{"formula": "the reaction cyclo[C(CHC)CHCHCHCHCH]* → cyclo[C(CC)CHCHCHCHCH]* + H* on Ru(10-15)", "xc": "rev-vdW-DF2", "remark": "not checked against measurements", "reaction energy (each species adsorbed separately) [eV]": 0.07}